* WS₂ (P6₃/mmc, no. 194), two-dimensional crystal, 1 layer: LDA harmonic average of the effective mass of holes over crystal directions 0.419 m0
* NbTaLi₂O₆ (C2, no. 5): PBEsol (remark: doubtful) harmonic average of the effective mass of holes over crystal directions 1.488 m0
* Cu₃Li₂NaCl₆ (P31m, no. 157): r2SCAN (remark: doubtful) harmonic average of the effective mass of holes over crystal directions 1.639 m0
* cubic AlN (F-43m, no. 216): LDA harmonic average of the effective mass of holes over crystal directions 0.657 m0